According to r2SCAN, tetragonal CsCa$_2$Cr$_2$H$_{11}$ (I4/mmm, #139) has a conduction-band effective mass of 1.60 m_0.
At the r²SCAN+U level, monoclinic KCuFe(PO$_4$)$_2$ (P2$_1$/c, #14) shows a conduction-band effective mass of 36.00 m_0.
According to r²SCAN+rVV10, monoclinic C$_{10}$H$_2$F$_4$ (P2$_1$/c, #14) has a conduction-band effective mass of 4.10 m_0.
According to r²SCAN+U, triclinic Sr$_2$NiIrO$_6$ (P1, #1) has a conduction-band effective mass of 2.40 m_0.
According to r²SCAN+rVV10, CsMgScBr6 (P312) has a conduction-band effective mass of 20.00 m_0.
According to r²SCAN+rVV10, orthorhombic S$_2$O$_6$I$_2$F$_2$ (P2$_1$2$_1$2$_1$, #19) has a conduction-band effective mass of 6.70 m_0.
At the r²SCAN+rVV10 level, orthorhombic Cs$_2$Ag$_2$PaTe$_4$ (C222, #21) shows a conduction-band effective mass of 33.00 m_0.
At the r²SCAN+rVV10 level, tetragonal C$_{20}$H$_{20}$CuF$_6$N$_4$P (I$\bar{4}$, #82) shows a conduction-band effective mass of 5.30 m_0.
At the r²SCAN+rVV10 level, monoclinic Na$_3$BiCl$_6$ (C2, #5) shows a conduction-band effective mass of 1.80 m_0.
At the r2SCAN level, hexagonal dysprosium hexacyanocobaltate (P6$_3$/mmc, #194) shows a conduction-band effective mass of 2.00 m_0.
At the r2SCAN level, Li3Al2RhO6 (C2/m) shows a conduction-band effective mass of 3.40 m_0.
According to r²SCAN+U, tetragonal BiCrWO$_6$ (P4$_2$nm, #102) has a conduction-band effective mass of 4.70 m_0.